{"compound": "NbMoCo4", "space_group": "P-3m1", "system": "(10-10) surface, 8.1 Å film", "method": "PBEsol", "remark": "doubtful", "total magnetic moment per atom [μB per atom]": 0.20}
{"compound": "V2MoO6", "space_group": "P42/mnm", "system": "(100) facet, t_film = 9.3 Å", "method": "v2-sregTM", "remark": "doubtful", "total magnetic moment per atom [μB per atom]": 0.11}
{"compound": "Ni4CuAg2", "space_group": "Cmcm", "method": "r²SCAN+rVV10", "total magnetic moment per atom [μB per atom]": 0.37}
{"compound": "Tl2MnSnBr6", "space_group": "R-3", "method": "PBEsol", "total magnetic moment per atom [μB per atom]": 0.50}
{"compound": "Mn2Ge", "system": "slab cut parallel to the (10-10) plane, ~14 Å thick, outermost Mn replaced by Ni", "method": "HSEsol", "total magnetic moment per atom [μB per atom]": 2.10}
{"compound": "brannerite UTi2O6", "system": "(010) facet, t_film = 7.5 Å", "method": "PBEsol", "total magnetic moment per atom [μB per atom]": 0.22}
{"compound": "SrCuMnTe3", "space_group": "P21/m", "system": "(010) surface, 8.3 Å film", "method": "optPBE-vdW", "total magnetic moment per atom [μB per atom]": 0.67}
{"compound": "ErCuAl", "space_group": "P-62m", "method": "PBEsol", "total magnetic moment per atom [μB per atom]": 0.86, "experiment": "saturation moment per atom = 2.42 μB (Fe2P type, printed per rare-earth atom)"}